First-principles data

1. Zr₂FeRuCo₈ in #115: SOGGA11 (remark: doubtful: it includes the strain energy of another functional's geometry) enthalpy of mixing ΔH_mix from the F4̄3m end members ZrFeCo₄ and ZrRuCo₄ 1.036 meV per atom